Crystal & Space group & Functional & Energy above hull [meV/atom] & Cohesive energy [eV/atom] & Density [g/cm³] \\
\hline
F$_{8}$Zn$_{2}$Zr & C2/m & r2SCAN & 71 & 4.60 & 4.45 \\